DFT results

Mo2Cu3O10 (P21/c, no. 14) was studied in r2SCAN meta-GGA, where its calculated band-gap energy equals 0.33 eV. Within r2SCAN meta-GGA, Cu2Mg3 (R-3, no. 148) is found to have a real dielectric function ε_1(633 nm) of -27 and an imaginary part of the relative permittivity at 633 nm of 9.7. Cu4Sc3Ge4 (Immm, no. 71) was studied in r2SCAN meta-GGA, where its electronic density of states at the Fermi level N(E_F) equals 0.20 per eV per atom. C12H24N10O8Zn (P-1, no. 2) was studied in r2SCAN+rVV10, where its shear modulus G equals 7.5 GPa, its elastic modulus (E) equals 20.4 GPa, its lateral contraction ratio ν equals 0.36, its crystal density equals 1.69 g cm⁻³, its B equals 21.5 GPa and its A^U equals 4.8. TcTlKCl6 (P-31c, no. 163) was studied in r2SCAN+rVV10, where its NN Tc–Cl separation equals 2.36 Å, its NN K–Cl separation equals 3.11 Å and its NN Tl–Cl separation equals 3.14 Å. ScIr4ZnGa2 (P4/mmm) was studied in r2SCAN meta-GGA, where its calculated band-gap energy equals 0.00 eV. Ga2La5As (I4/mcm, no. 140) was studied in r2SCAN meta-GGA, where its formation energy per atom equals -0.78 eV atom⁻¹. BiY2S (R-3m, no. 166) was studied in r2SCAN+rVV10, where its unscreened plasma frequency equals 3.71 eV, its RMS Fermi velocity equals 5.66 ×10⁵ m/s, its ρ_0 × λ equals 20.8 ×10⁻¹⁶ Ω m², its min. plasma freq. equals 3.10 eV, its ω_p,max equals 3.97 eV and its resistivity–mean free path product along the best axis equals 18.3 ×10⁻¹⁶ Ω m². VSnCdF6 (P-31c, no. 163) was studied in r2SCAN+U shifted to the HSE06 gap, where its refractive index at 589 nm (E ⊥ c) equals 1.76 and its refractive index n_c at 589 nm equals 1.73. Within r2SCAN meta-GGA, ScTaAl4 (F-43m) is found to have an unscreened plasma frequency of 1.05 eV, an RMS Fermi velocity of 2.99 ×10⁵ m/s and a ρ_0 × λ of 178 ×10⁻¹⁶ Ω m². Within r2SCAN meta-GGA, Ga2ZnMgCa (I-4m2, no. 119) is found to have an interband ε_2 at 0.5 eV of 27, an interband ε_2 at 0.75 eV of 21, an interband ε_2 at 1 eV of 15, an interband ε_2 at 1.25 eV of 14, an interband ε_2 at 1.5 eV of 14 and an interband ε_2 at 2 eV of 24. RhAg3Br2F6 (C2/m, no. 12) was studied in r2SCAN meta-GGA, where its F 2p orbital occupancy per atom equals 5.6 and its occupied F 2p band center relative to the Fermi level equals -4.15 eV. Within r2SCAN+rVV10, La3InSb (Fmmm) is found to have a bulk resistivity times mean free path along the axis where the product is largest of 65.4 ×10⁻¹⁶ Ω m² and a transport spin polarization of -4 %. Within r2SCAN meta-GGA, Pb3Pt2PdEu2La (Amm2, no. 38) is found to have a Fermi-level DOS projected onto La 5d orbitals (per eV per La atom) of 0.71, a Fermi-level DOS projected onto La 4f orbitals (per eV per La atom) of 0.085, a Fermi-level DOS projected onto Eu 5d orbitals (per eV per Eu atom) of 0.53, a Fermi-level DOS projected onto Eu 4f orbitals (per eV per Eu atom) of 1.41, a Fermi-level DOS projected onto Pd 4d orbitals (per eV per Pd atom) of 0.27 and a Fermi-level DOS projected onto Pt 5d orbitals (per eV per Pt atom) of 0.22. Within r2SCAN+rVV10, CH5NTeZn (Pbca) is found to have an average Bader charge of N of -1.16 e, an average Bader charge of H of 0.17 e, an average Bader charge of Zn of 0.72 e, an average Bader charge of C of 0.31 e and an average Bader charge of Te of -0.75 e. Al3CuY4 (P4/mmm, no. 123) was studied in r2SCAN meta-GGA, where its formation energy per atom equals -0.38 eV atom⁻¹.